{"formula": "Cu3AsS2Se2", "sg": "C2", "case": "Sn substituting for As, 1 in 4", "xc": "DFT (PBEsol)", "density of states within about 0.4 eV of the Fermi level [states/eV per atom]": 0.373}
{"formula": "intermetallic ScHfPt4Al2", "sg": "#187", "case": "Ti_Hf center, 1 in every 4 substituted", "xc": "DFT (PBEsol)", "substitution energy [eV]": 0.79}
{"formula": "Hf5Se4", "sg": "I4/m", "xc": "r2SCAN meta-GGA", "density of states within about 0.4 eV of the Fermi level [states/eV per atom]": 0.477}
{"formula": "cadmium mercury telluride Cd2HgTe3", "sg": "#156", "case": "neutral Vac_Hg center (site 1 of 2), 36-atom supercell, referenced to the pure elements", "xc": "r2SCAN meta-GGA", "remark": "doubtful", "formation energy [eV]": 1.87}
{"formula": "Ge3Si2", "sg": "#119", "xc": "r2SCAN meta-GGA", "lattice constant a [Å]": 3.939, "lattice constant c [Å]": 27.85}
{"formula": "Ta2Nb6AsP7", "sg": "Pm", "case": "neutral Nb interstitial, 32-atom cell, from the pure elements", "xc": "HSE06 hybrid DFT", "remark": "doubtful: it includes the strain energy of another functional's geometry", "formation energy [eV]": 5.79}
{"formula": "intermetallic V14MoIr", "sg": "#123", "case": "neutral Va_V center (site 2 of 5), 32-atom supercell, referenced to the pure elements", "xc": "r2SCAN meta-GGA", "formation energy [eV]": 2.45}
{"formula": "Li3ClI2", "sg": "#44", "xc": "r2SCAN meta-GGA", "volume [Å³/atom]": 28.3}